Crystal, Case, Functional, Remark, Result
"hydroxyl-covered m-HfO2(-111) with terminal OH at 2.3/nm², bridging OH at 2.3/nm² and H2O at 2.3/nm²", "surface Hf atom (bonded to 7 O, and to O of the adsorbate; 2.3 Å below the adsorbate-free surface's top heavy atom) beside adsorbed atomic O, adsorbed at an areal density of 0.76/nm²", r2SCAN+rVV10, -, length of the shortest hafnium–oxygen bond 2.05 Å; maximum Hf–O bond length 2.31 Å; Hf(surface)-O(adsorbate) bond distance 2.42 Å
α-cristobalite SiO2(101) with 4.9 single silanols per nm², "band of the Si-O stretch of OH bonded to Si (mixed with the bend of OH bonded to Si; motion of the slab's own bonds; 6 modes per cell) at the reacting site before the step O-H* + SiMe3(NEt2) → O-SiMe2(NEt2)* + CH4, 1.6 nm² cell", r2SCAN+rVV10, not checked against measurements, "integrated IR absorption intensity per cell, polarised along the surface normal 470 km/mol"